Computed values

bare monoclinic HfO2(-111) substrate, ordered monolayer of the carboxylic acid C12H24O3 (R-COOH → RCOO* + H*, R = 11-hydroxyundecyl, H* on a surface anion)
functional: rev-vdW-DF2
remark: not checked against measurements; a small difference, which magnifies errors
reaction energy ΔE_r per molecule inserted into the monolayer (from 2.29 to 4.58 molecules/nm², negative if downhill): -2.7 eV

amorphous SiO2 film surface with an areal OH density of 4.1/nm², inhibitor layer of aniline (bound by aniline + OH* → C6H6N* + H2O), 1.45 nm² cell
functional: ωB97M-V//r2SCAN+rVV10
remark: r2SCAN+rVV10 missed its lab check on layers' densities and losses; one patch of a glass that a learned potential made; the slab has a lower form; this layer may not form
differential adsorption reaction energy per molecule, 0 → 0.7 molecules/nm² (negative = exothermic): 0.01 eV
differential adsorption reaction energy per molecule, 0.7 → 1.4 molecules/nm² (negative = exothermic): 0.02 eV
differential adsorption reaction energy per molecule, 1.4 → 2.1 molecules/nm² (negative = exothermic): 0.03 eV
differential adsorption reaction energy per molecule, 2.1 → 2.8 molecules/nm² (negative = exothermic): 0.19 eV

hydroxylated α-Al2O3(0001) (15.3 bridging OH/nm²), ordered monolayer of the silanetriol C4H12O3Si (O-H* + R-Si(OH)3 → O-Si(OH)2R* + H2O, R = butyl)
functional: rev-vdW-DF2
remark: not checked against measurements; the silanes aren't cross-linked; a small difference, which magnifies errors
reaction energy ΔE_r per molecule inserted into the monolayer (from 3.41 to 5.11 molecules/nm², negative if downhill): 0.7 eV

pristine Cu(111), inhibitor layer of methoxytrimethylsilane (bound by SiMe3(OMe) → SiC4H11O* + ½ H2), 1.48 nm² cell
functional: r2SCAN+rVV10
remark: this method missed its lab check on layers' densities and losses; the full layer is bonded otherwise than a lone molecule; the full layer is unfavourable at 200 °C and 100 Pa; this layer may not form
differential adsorption reaction energy per molecule, 2 → 2.7 molecules/nm² (negative = exothermic): 0.05 eV
differential adsorption reaction energy per molecule, 2.7 → 3.4 molecules/nm² (negative = exothermic): 1.08 eV

bare rutile TiO2(110), ordered monolayer of the phosphonic acid C8H19O3P (R-PO(OH)2 → RPO3H* + H*, R = octyl, H* on a surface anion)
functional: optB88-vdW on rev-vdW-DF2 geometries
remark: not checked against measurements; sensitive to the slab's thickness; a small difference, which magnifies errors; at one density or more, protons moved, so the layer isn't quite the equation's product
reaction energy ΔE_r per molecule inserted into the monolayer (from 2.61 to 3.49 molecules/nm², negative if downhill): -2.8 eV